First-principles data

Task: estimate the LAK on r2SCAN geometries result for In₂O₃ (Ia-3) doped with chlorine to 4.8×10²⁰ cm⁻³ (1.04% of the oxygen sites) (non-SOC calculation, ordered array of neutral impurities, host at its undoped r2SCAN lattice constants) (remark: not checked against measurements).
Answer: VBM energy of the doped crystal relative to the pristine VBM, after alignment at the host cores -0.015 eV, unfolded spectral weight of the valence band maximum 97 %, atom-projected weight of Cl at the valence band edge E_V 0.1 %, change in CBM energy due to doping, with the host atom cores as reference -0.002 eV, CBM spectral weight 99 % and fraction of the conduction band edge state on chlorine 0.4 %

Task: estimate the HSE06 on r2SCAN+rVV10 geometries result for Sr-substituted polar orthorhombic Hf₀.₅Zr₀.₅O₂ with Sr on 6.25% of cation sites and 3.12% of the O sites vacant to compensate it ((111) layer under equibiaxial strain of 0%, one Hf₁₅Zr₁₅Sr₂O₆₂ special quasi-random cell, domain-wall-free polarization reversal through the tetragonal phase) (remark: not checked against measurements; the tetragonal structure is distorted; the reversed state isn't stable).
Answer: energy barrier to attain the tetragonal phase 34.3 meV per formula unit

Task: estimate the DFT-PBEsol result for the band of the C-H stretch of CH2 bonded to C and N (the lower in wavenumber of 2 such; 3 modes per cell) at the reacting site after the step O-H* + Hf(NEt2)4 → O-Hf(NEt2)3* + HNEt2 on α-cristobalite SiO₂(101) surface with 4.9 single silanol groups per nm² (1.6 nm² per periodic cell) (remark: not checked against measurements; the product may have lower forms; rough, from few k-points).
Answer: integrated IR absorption intensity per cell, summed over both in-plane polarisations 120 km/mol

Task: estimate the DFT-r2SCAN result for O interstitial near the o-Hf₀.₅Zr₀.₅O₂(100)/a-SiO₂ interface (0.4 Å into the orthorhombic Hf0.5Zr0.5O2 from interface 2, bonded to 1 Hf + 1 Si + 1 Zr at charge +2, bonded to 1 Hf + 1 Si + 1 Zr at charge -2) (remark: one site in one model; its rebonding leaves an atom further out short of a bond; the defect moves or rebonds away from this site; its depth differs with its charge; the same calculation in HSE06 missed its lab check).
Answer: thermodynamic transition level (+2/+1) with respect to the valence band maximum of orthorhombic Hf₀.₅Zr₀.₅O₂ 0.37 eV

Task: estimate the DFT-HSE06 result for O_i near the a-HfO₂/a-InGa₃Zn₂O₈ interface (a-InGa₃Zn₂O₈, 0.2 Å from interface 1, neighbours 1 Hf + 1 O + 1 Zn at q = 0, 1 Hf + 1 In + 1 Zn at q = -2) (remark: one site in one model; shallow levels aren't counted; includes a wider rearrangement of the stack; the defect moves or rebonds away from this site; its depth differs with its charge).
Answer: stable charge state at the a-InGa₃Zn₂O₈ VBM 0.00 e and most stable charge state when E_F lies at the CBM of a-InGa₃Zn₂O₈ -2 e

Q: What does r2SCAN+rVV10 on r2SCAN geometries give for decohesion between adjacent (100) planes in CdTe (No. 216) (stepped cut, 6.55 × 6.55 Å cell) (remark: not checked against measurements; the clean faces are a reconstruction, which may need heat to form; may depend on the slab's thickness)?
A: The ideal work of separation to form two relaxed surfaces in the most favorable configuration found with r2SCAN is 0.885 J/m^2.

Q: What does binary-encounter-Bethe (BEB) theory on G0W0 levels//ωB97X-D3(BJ) give for gaseous BF2Cl (name: chlorodifluoroborane) (remark: not checked against measurements)?
A: The total electron-impact ionization cross section at 200 eV is 5.72 Å², the total electron-impact ionization cross section at 500 eV is 3.60 Å² and the total electron-impact ionization cross section at 1000 eV is 2.25 Å².

Q: What does PBEsol ΔSCF on r2SCAN+rVV10 geometries give for a Xe atom (bonded to Hf of the surface) of reacted XeF2 (split into Xe (on Hf) and 2 × F (on Hf)) on clean m-HfO₂(001) (areal coverage of 0.95 per square nanometer) (remark: not checked against measurements; the surface is metastable, as it has a lower form; other products may be lower)?
A: The Xe 3d5/2 XPS peak shift in binding energy, referenced to Xe with 2 bonded F neighbours in XeF₂ vapour is -3.84 eV.

Q: What does transition-state theory with Eckart tunneling on ωB97M-V//ωB97X-D3(BJ) give for the gas-phase insertion reaction of SiHCl with Si(CH₃)₄ giving CH₃SiHClSi(CH₃)₂CH₃ (remark: this method missed its lab check on rates; may be far slower at low pressure)?
A: The log10 of the bimolecular rate constant in cm³/(molecule·s) at 100 °C (high-pressure limit) is -25.0, the log10 of the bimolecular rate constant in cm³/(molecule·s) at 200 °C (high-pressure limit) is -22.7, the log10 of the bimolecular rate constant in cm³/(molecule·s) at 300 °C (high-pressure limit) is -21.3 and the log10 of the bimolecular rate constant in cm³/(molecule·s) at 400 °C (high-pressure limit) is -20.2.

Task: estimate the DFT-r2SCAN result for a near-interface V_O–F complex for SiO₂ on Si₀.₇₅Ge₀.₂₅(001) pseudomorphically strained to Si (0.3 Å deep in Si₀.₇₅Ge₀.₂₅, measured from interface 1) (remark: one site in one model; shallow levels aren't counted).
Answer: energetically favoured charge state with E_F at the top of the Si₀.₇₅Ge₀.₂₅ valence band 1 e and favored charge state under n-type-limit conditions, E_F = E_C of Si₀.₇₅Ge₀.₂₅ -1 e

Q: What does LAK on r2SCAN geometries give for an O atom (bonded to 2 In and 2 Zn; to 2 In and 1 Zn without the defect; 2.70 Å from the defect) at an O vacancy holding one H (charge -1; as H on metal; the missing O was bonded to 3 In; nearest metals In at 1.7 Å, In at 1.9 Å, In at 2.2 Å, In at 3.3 Å and In at 3.7 Å) in amorphous In-Zn oxide (In:Zn = 2:1) (remark: such values missed their lab check; a learned potential made the glass; it may ionize in a larger cell; metals trap two of the electrons, and in HSE06 such forms are almost never as stable as charge +1)?
A: The ¹⁷O quadrupolar coupling constant C_Q is -2.36 MHz.

Q: What does DFT-r2SCAN give for B_Si in hafnon (HfSiO₄) (M_tot = 1 μ_B at q = 0, M_tot = 0 μ_B at q = -1)?
A: The total mass-weighted distortion ΔQ (0/-1) is 2.08 amu^½ Å and the maximum displacement of any atom between the q = 0 and q = -1 geometries is 0.06 Å.

Q: What does rev-vdW-DF2 give for CH₃Br adsorbed on the W (110) facet?
A: The change in zero-point vibrational energy (ZPVE) upon adsorption is 0 eV, the adsorbate net charge from Bader charge analysis is -0.10 e, the work function change upon adsorption at one adsorbate per 1.14 nm² is -0.77 eV and the highest harmonic vibrational frequency of the adsorbate is 3117 cm^-1.

Task: estimate the r2SCAN+rVV10 result for the reaction SiH3Cl(g) → SiH2Cl* + H* (dissociative adsorption) at the two atoms of the upper terrace's last dimer (bare Si and bare Si) on Si(001)-(2×1):H surface with SB steps of the rebonded type, bare only at the reaction site (in-plane supercell area 4.73 nm²) (remark: not checked against measurements).
Answer: adsorption energy before reaction (negative if bound) -0.30 eV and reaction energy with the separated reactants as the zero of energy, to the product -2.28 eV

Task: estimate the DFT-HSE06 result for a Ga-site vacancy close to the HfO₂/GaN(0001) interface (GaN (0001) Ga-face against HfO₂, interface 1, 3.5 Å into GaN, site bonded to 4 N) (remark: one site in one model; this method missed its lab check).
Answer: -2/-3 trap level above the GaN valence band edge 2.00 eV, thermodynamic transition level (-2/-3), energy below the conduction band edge of GaN 1.21 eV, thermodynamic charge-state transition energy (-2/-3) measured from the valence band top of amorphous HfO₂ 3.09 eV and separation between the amorphous HfO₂ conduction-band edge and the -2/-3 trap level, E_C − E_t 2.47 eV

Task: estimate the DFT-HSE06 result for substitutional Al on the Ga site near the interface of Al₀.₂₅Ga₀.₇₅N grown pseudomorphically on GaN(0001) (GaN (0001) Ga-face against Al₀.₂₅Ga₀.₇₅N, interface 1, 3.6 Å into GaN, site bonded to 4 N) (remark: one site in one model; shallow levels aren't counted).
Answer: stable charge state across the GaN band gap 0.00 e

Q: What does HSE06 on r2SCAN geometries give for a Ga atom (bonded to 5 O at 1.87 to 2.04 Å) (the higher in coupling of 2 such) in amorphous Ga-Zn oxide (Ga:Zn = 5:1) (defect-free, quenched sample 7) (remark: such values missed their lab check; a learned potential made the glass)?
A: The ⁷¹Ga quadrupole coupling constant (C_Q) is 8.0 MHz.

Q: What does rev-vdW-DF2 give for the reaction HfCpCl2* → HfCpCl* + Cl* on Si-terminated HfSi(210) (axes b < c < a)?
A: The Hf-Cl bond length in the transition state (breaking bond) is 3.57 Å, the absolute value of the transition-state imaginary frequency, frozen slab is 37 cm^-1, the q_Bader(ads) at the TS is -0.42 e and the ZPVE correction to the forward barrier height is -0.04 eV.

Q: What does r2SCAN ΔSCF on r2SCAN+rVV10 geometries give for a surface Ga atom (bonded to 3 N, and to Cl of the adsorbate; 0.1 Å below the adsorbate-free surface's top heavy atom) beside reacted AlMe2Cl (split into CH3AlCl (on Ga and N) and CH3 (on Ga)) on clean GaN(101̄0) (areal coverage of 1.01 per square nanometer) (remark: its lab check passed, but had no case like this; its calibration, in a metal, may not carry over; other products may be lower)?
A: The Ga 2p3/2 BE (vs. E_vac of the adsorbate-free surface, one-point calibration to experiment) is 1122.07 eV.

Task: estimate the BEEF-vdW + harmonic transition-state theory on rescaled rev-vdW-DF2 geometries and vibrations result for outward O diffusion at the Mo/Si-terminated (110) facet of tetragonal MoSi₂ (1.9 O atoms/nm², from the most stable subsurface site within 2.15 Å of the surface to the most stable surface site) (remark: not checked against measurements; a host atom moved far off its site; almost no barrier, so only a formal rate).
Answer: log₁₀ rate constant (s⁻¹) at 200 °C 13.0, log₁₀ rate constant (s⁻¹) at 300 °C 13.1 and log₁₀ rate constant (s⁻¹) at 400 °C 13.1

Task: estimate the DFT-HSE06 result for a nearest-neighbor N_O–N_O pair in θ-Al₂O₃ (charge +1, spin 1/2, on the O site with 3 Al at a mean 1.79 Å and the O site with 3 Al at a mean 1.79 Å, about C2h symmetry, nucleus: O with 4 Al at 1.76 to 2.00 Å, 2.61 Å from the atom with the most spin, mean of 4 alike) (remark: this charge is never the stable one).
Answer: principal component of A(¹⁷O) with the smallest absolute value 0.83 MHz, intermediate-magnitude principal value of the ¹⁷O hyperfine tensor 2.46 MHz, largest-magnitude principal value of the ¹⁷O hyperfine tensor 3.02 MHz and core-polarisation term of the isotropic ¹⁷O HFCC 0.34 MHz

Q: What does DFT-HSE06 give for a nearest-neighbor Hf_Si–Hf_Si pair in beta-Si₃N₄ (charge -1, spin 1/2, about C1 symmetry, nucleus: Si with 4 N at 1.64 to 1.74 Å, 3.1 Å from the atom with the most spin) (remark: the isotropic part lacks core polarization)?
A: The isotropic part of the ²⁹Si hyperfine tensor is -62.3 MHz and the anisotropic part b of the silicon-29 hyperfine interaction (where A∥ = a + 2b) is -3.19 MHz.

Q: What does RPBE//rev-vdW-DF2 give for H loss from Si₃H₈* to give SiH₃SiHSiH₃* and H* on the Si-terminated (101̄2) facet of NbSi₂ already carrying 5.2 I adatoms per nm² (slab cell with a surface area of 1.53 nm²) (remark: the layer rearranges into a higher form than its reference, and a lower one may exist; it binds differently on the clean surface)?
A: The change in apparent activation energy relative to the clean surface, both measured from the gas phase is 1.27 eV.

Task: estimate the r2SCAN on r2SCAN+rVV10 geometries result for a B atom (in B2H6; bonded to 3 H, and to N of the surface) of reacted B2H6 (rearranged) on bare AlN(10-10) (coverage 1.08 per nm²) (remark: other products may be lower).
Answer: ground-state partial charge on B from Bader analysis 1.91 e, atoms-in-molecules (AIM) charge on B with the core vacancy present and its charge counted 0.34 e and extra electrons in the adsorbate's Bader volumes with the core hole relative to the ground state (overestimate of charge transfer) 0.70